Crystal, Space group, System, Theory, Remark, ΔE_sub [eV]
Fr2NaAlCl6, Fm-3m, "Ca substituting for Na, 1 in 4", LDA, doubtful: it includes the strain energy of another functional's geometry, 0.3
In2Ga2PAs3, C2, "Te substituting for As (site 1 of 2), 1 in 12", LDA, doubtful: it includes the strain energy of another functional's geometry, 0.6
cubic Ba2ScAsO6, "Fm-3m, No. 225", "N atom occupying an O lattice site, 1 in 24", r2SCAN+rVV10, -, 5.3
monoclinic ordered CaMg0.5Zn0.5Bi2, "C2, No. 5", "Au atom occupying a Zn lattice site, 1 in 4", BLYP, doubtful: it includes the strain energy of another functional's geometry, -0.4